Calculated properties

Within MEAM (force field), Ni4Pd (I4/mmm) is found to have a lowest optical phonon at the zone centre (negative if imaginary) of 108.3 cm⁻¹. ZnAg2SiO4 (I-4) was studied in DFT-PBEsol, where its lowest optical phonon at the zone centre (negative if imaginary) equals 27.04 cm⁻¹. Within PET-OMat-S (machine-learned potential), BaZnIn (C2/m) (remark: doubtful: it relaxed to a cell whose proportions differ from the given one's by over 8%) is found to have a lowest optical phonon at the zone centre (negative if imaginary) of 42.08 cm⁻¹. Hf5Se4 (I4/m) was studied in DFT-PBEsol, where its lowest optical phonon at the zone centre (negative if imaginary) equals 74.79 cm⁻¹.